Computed values

At the DFT-PBEsol level, the (010) surface of V2Se3 (P-1) (13.2 Å film) (remark: not the ground state) shows a density of states N(E) averaged over approximately E_F ± 0.2 eV of 0.600 states/eV per atom, a spin polarization near E_F of 27.21 % and a largest atomic spin magnetic moment of 1.628 μ_B.
At the HSE12s level, CuNiCo2 (I-4m2, #119) shows a density of states N(E) averaged over approximately E_F ± 0.2 eV of 0.150 states/eV per atom, a spin polarization near E_F of 38.09 % and a largest atomic spin magnetic moment of 2.231 μ_B.